Computed values

When the transition state of the gas-phase reaction MoO2Br2 + Si(OCH3)(OSiH3)3 → MoO2(OSi(OSiH3)3)Br + CH3Br (singlet path; second reactant: a molecular model of a methoxy group; surface modeled: silica) is calculated with ωB97X-D3(BJ), the magnitude of the imaginary vibrational frequency is 577 cm⁻¹ and the Hirshfeld charge of the first reactant fragment is -0.13 e. We ran ωB97X-D3(BJ) on the transition state of the gas-phase reaction Al(CH3)3 + Si(OH)3(Si(OH)3) → Al(Si(OH)3)(CH3)2 + Si(OH)3(CH3) (singlet path, step 1 of 2; second reactant: a molecular model of an oxygen vacancy, which is an Si-Si bond; surface modeled: silica) (remark: another of the model's groups binds in the highest saddle, which may lie too low) and found that its magnitude of the imaginary vibrational frequency is 183 cm⁻¹, its d(Al–O) of the shorter extra bond linking the two reactants is 1.95 Å, its bond order (Mayer) of the shorter extra aluminum–oxygen bond joining the two reactants is 0.54, its Al–O bond length for the longer additional bond between the two reactants is 2.03 Å, its Mayer bond order of the longer additional Al-O bond between the two reactants is 0.47 and its Hirshfeld charge of the first reactant fragment is -0.21 e. When the transition state of the gas-phase oxidative addition Ru(PhEt) + CH3OH → RuH(CH3O)(PhEt) (triplet path; PhEt: ethylbenzene) is calculated with ωB97X-D3(BJ), the magnitude of the imaginary vibrational frequency is 1279 cm⁻¹, the Hirshfeld charge of the first reactant fragment is 0.16 e and the total spin population on the atoms of the first reactant is 1.65. When the transition state of the gas-phase oxidative addition WCp2 + HCl → WHCp2Cl (on the triplet potential energy surface) is calculated with ωB97X-D3(BJ), the magnitude of the imaginary vibrational frequency is 606 cm⁻¹, the Hirshfeld charge of the first reactant fragment is 0.40 e and the total spin population on the atoms of the first reactant is 1.87. When the first-order saddle point along the gas-phase silylation pathway from TiBr$_4$ + SiHCl$_3$ to Ti(SiCl$_3$)Br$_3$ + HBr (along the singlet reaction coordinate) is calculated with ωB97X-D3(BJ), the magnitude of the imaginary vibrational frequency is 643 cm⁻¹ and the Hirshfeld charge of the first reactant fragment is 0.08 e. We ran ωB97X-D3(BJ) on the gas-phase transition state leading from MoO$_2$Br$_2$ + SiH$_3$OH to MoO$_2$(OSiH$_3$)Br + HBr (singlet path; second reactant: a molecular model of a lone silanol, in its smallest model; surface modeled: silica) and found that its magnitude of the imaginary vibrational frequency is 762 cm⁻¹ and its Hirshfeld charge of the first reactant fragment is 0.00 e. We ran ωB97X-D3(BJ) on the gas-phase protonolysis TS for Si(CH$_3$)$_4$ + HCl → SiCl(CH$_3$)$_3$ + CH$_4$ (along the singlet reaction coordinate) and found that its magnitude of the imaginary vibrational frequency is 312 cm⁻¹, its bond length d_Si–H of the additional bond between the two reacting species is 1.85 Å, its Si–H Mayer BO (additional inter-reactant bond) is 0.17 and its Hirshfeld charge of the first reactant fragment is 0.36 e. When the gas-phase protonolysis TS for SiHCl$_3$ + HCOOH → SiCl$_3$OCHO + H$_2$ (along the singlet reaction coordinate) is calculated with ωB97X-D3(BJ), the magnitude of the imaginary vibrational frequency is 790 cm⁻¹, the bond length d_Si–H of the additional bond between the two reacting species is 2.28 Å, the Si–H Mayer BO (additional inter-reactant bond) is 0.13 and the Hirshfeld charge of the first reactant fragment is -0.19 e. When the transition state of the gas-phase oxidative addition Ir(Me-amd)(CO)2 + HCl → IrH(Me-amd)Cl(CO)2 (singlet path; Me-amd: N,N'-dimethylacetamidinate) is calculated with ωB97X-D3(BJ), the magnitude of the imaginary vibrational frequency is 575 cm⁻¹ and the Hirshfeld charge of the first reactant fragment is 0.28 e. When the transition state of the gas-phase ligand exchange BCl3 + SiH3N(CH3)2 → BCl2N(CH3)2 + SiH3Cl (singlet path) is calculated with ωB97X-D3(BJ), the magnitude of the imaginary vibrational frequency is 192 cm⁻¹ and the Hirshfeld charge of the first reactant fragment is -0.10 e. We ran ωB97X-D3(BJ) on the transition state of the gas-phase oxidative addition Ru(C2H5)Cp(CO) + HI → RuH(C2H5)CpI(CO) (along the singlet reaction coordinate) and found that its magnitude of the imaginary vibrational frequency is 719 cm⁻¹ and its Hirshfeld charge of the first reactant fragment is -0.17 e. When the transition state of the gas-phase ligand exchange Cu(iPr-amd) + AlCl3 → CuCl + Al(iPr-amd)Cl2 (singlet path, step 2 of 2; iPr-amd: N,N'-diisopropylacetamidinate) is calculated with ωB97X-D3(BJ), the magnitude of the imaginary vibrational frequency is 76 cm⁻¹, the bond length d_Cu–Cl of the additional bond between the two reacting species is 2.28 Å, the Cu–Cl Mayer BO (additional inter-reactant bond) is 0.52 and the Hirshfeld charge of the first reactant fragment is 0.33 e. We ran ωB97X-D3(BJ) on the transition state of the gas-phase reaction Hf(MeCp)2(CH3)2 + SiH3OH → Hf(OSiH3)(MeCp)2(CH3) + CH4 (singlet path; second reactant: a molecular model of a lone silanol, in its smallest model; surface modeled: silica) and found that its magnitude of the imaginary vibrational frequency is 398 cm⁻¹, its bond length d_Hf–H of the additional bond between the two reacting species is 2.25 Å, its Hf–H Mayer BO (additional inter-reactant bond) is 0.15 and its Hirshfeld charge of the first reactant fragment is 0.02 e. We ran ωB97X-D3(BJ) on the transition state of the gas-phase ligand exchange IrCp(CO)2 + AlCl3 → IrCl(CO)2 + AlCpCl2 (singlet path, step 2 of 2) and found that its magnitude of the imaginary vibrational frequency is 79 cm⁻¹, its bond length d_Ir–Cl of the additional bond between the two reacting species is 2.56 Å, its Ir–Cl Mayer BO (additional inter-reactant bond) is 0.31 and its Hirshfeld charge of the first reactant fragment is 0.03 e. We ran ωB97X-D3(BJ) on the transition state for gas-phase ligand exchange between SiH$_2$Cl$_2$ and BH$_3$ to give SiH$_3$Cl and BH$_2$Cl (along the singlet reaction coordinate) and found that its magnitude of the imaginary vibrational frequency is 197 cm⁻¹, its bond length d_Si–B of the additional bond between the two reacting species is 2.26 Å, its Si–B Mayer BO (additional inter-reactant bond) is 0.29 and its Hirshfeld charge of the first reactant fragment is 0.11 e. We ran ωB97X-D3(BJ) on the transition state for gas-phase ligand exchange between WCl$_5$ and SiH(CH$_3$)$_3$ to give WHCl$_4$ and SiCl(CH$_3$)$_3$ (along the doublet reaction coordinate) and found that its magnitude of the imaginary vibrational frequency is 150 cm⁻¹, its bond length d_W–Si of the additional bond between the two reacting species is 3.23 Å, its W–Si Mayer BO (additional inter-reactant bond) is 0.15, its Hirshfeld charge of the first reactant fragment is -0.14 e and its total spin population on the atoms of the first reactant is 1.00. When the first-order saddle point along the gas-phase silylation pathway from MoF$_5$ + Si$_2$H$_6$ to Mo(SiH$_3$)F$_4$ + SiH$_3$F (along the doublet reaction coordinate) is calculated with ωB97X-D3(BJ), the magnitude of the imaginary vibrational frequency is 246 cm⁻¹, the bond length d_Mo–H of the additional bond between the two reacting species is 1.85 Å, the Mo–H Mayer BO (additional inter-reactant bond) is 0.42, the bond length d_Mo–Si of the additional bond between the two reacting species is 3.04 Å, the Mo–Si Mayer BO (additional inter-reactant bond) is 0.22 and the Hirshfeld charge of the first reactant fragment is -0.36 e. We ran ωB97X-D3(BJ) on the transition state for the insertion reaction SiHCl$_3$ + SiH$_2$ → SiH$_2$ClSiHCl$_2$ in the gas phase (along the singlet reaction coordinate) and found that its magnitude of the imaginary vibrational frequency is 185 cm⁻¹ and its Hirshfeld charge of the first reactant fragment is 0.04 e. We ran ωB97X-D3(BJ) on the transition structure for forming ZnCl and CH$_3$Cl from ZnCl$_2$ and CH$_3$ by gas-phase abstraction (along the doublet reaction coordinate) and found that its magnitude of the imaginary vibrational frequency is 478 cm⁻¹, its bond length d_Zn–C of the additional bond between the two reacting species is 4.37 Å, its Zn–C Mayer BO (additional inter-reactant bond) is 0.15, its Hirshfeld charge of the first reactant fragment is -0.08 e and its total spin population on the atoms of the first reactant is 0.61. When the transition state of the gas-phase reaction MoO2Br2 + Si(NH2)4 → MoO(NHSi(NH2)3)(OH)Br2 (singlet path; second reactant: a molecular model of an amino group; surface modeled: silicon nitride) is calculated with ωB97X-V (remark: another of the model's groups binds in the highest saddle, which may lie too low), the magnitude of the imaginary vibrational frequency is 1070 cm⁻¹, the bond length d_Mo–N of the additional bond between the two reacting species is 2.45 Å, the Mo–N Mayer BO (additional inter-reactant bond) is 0.35 and the Hirshfeld charge of the first reactant fragment is -0.13 e. When the transition state of the gas-phase reaction HfCpCl3 + Si(OH)(OSiH3)3 → Hf(OSi(OSiH3)3)Cl3 + CpH (singlet path; second reactant: a molecular model of a lone silanol; surface modeled: silica) is calculated with ωB97X-D3(BJ) (remark: another of the model's groups binds in the highest saddle, which may lie too low), the magnitude of the imaginary vibrational frequency is 1276 cm⁻¹, the bond length d_Hf–Si of the additional bond between the two reacting species is 3.54 Å, the Hf–Si Mayer BO (additional inter-reactant bond) is 0.14, the bond length d_Hf–H of the additional bond between the two reacting species is 2.35 Å, the Hf–H Mayer BO (additional inter-reactant bond) is 0.18 and the Hirshfeld charge of the first reactant fragment is 0.01 e. We ran ωB97X-D3(BJ) on the transition state of the gas-phase reaction HN(CH3)2 + Si(NH2)4 → NH3 + Si(NH2)3(N(CH3)2) (singlet path; second reactant: a molecular model of an amino group; surface modeled: silicon nitride) and found that its magnitude of the imaginary vibrational frequency is 1280 cm⁻¹ and its Hirshfeld charge of the first reactant fragment is 0.11 e. We ran ωB97X-D3(BJ) on the gas-phase protonolysis TS for Al(CH$_3$)$_2$Cl + HCl → Al(CH$_3$)Cl$_2$ + CH$_4$ (along the singlet reaction coordinate) and found that its magnitude of the imaginary vibrational frequency is 727 cm⁻¹ and its Hirshfeld charge of the first reactant fragment is -0.07 e. When the transition state for gas-phase ligand exchange between BCl$_3$ and SiH$_2$Cl$_2$ to give BHCl$_2$ and SiHCl$_3$ (along the singlet reaction coordinate) is calculated with ωB97X-D3(BJ), the magnitude of the imaginary vibrational frequency is 154 cm⁻¹, the bond length d_B–Si of the additional bond between the two reacting species is 2.50 Å, the B–Si Mayer BO (additional inter-reactant bond) is 0.15 and the Hirshfeld charge of the first reactant fragment is -0.11 e.